Simulation summary

Formula, Space group, System, Theory, Remark, Computed band gap [eV]
ScFeCl₆, -, 2D form, DFT-PBEsol, doubtful, 0.66
V3W4N7, P3m1, +1.6% uniaxial strain along [0001], revTPSS, -, 0.00
TiTa2NbO8, Cmmm, at 4 GPa, DFT-PBE, -, 0.00
Al₂NP, R3m, -, LDA (VWN), -, 0.00
Pb2Si6CGe7, P3m1, at 1 GPa, DFT-PBEsol, -, 0.00
YAl₃N₄, R3̄m, -, DFT-PBEsol, -, 0.35
Sr₂Mn₂O₅, Pbam, opposite spins on successive (100) layers, PBE0, -, 3.14
In₄S₃Te₃, Cm, -, PBE+D3(BJ), doubtful: the gap is so narrow that the bands may be crossed or inverted, 0.07
Zn₈S₇Te, P3m1, +1.2% [112̄0] uniaxial strain, HSE06@PBE, -, 0.94
Sc2CaHfO6, R3, -, hybrid DFT (HSE06), -, 6.28
Cu₅NiSn₂, Pmm2, +1.6% [010] uniaxial strain, DFT (LDA), -, 0.00
Ga₃AlP₄, R3m, -, DFT-PBE, -, 1.58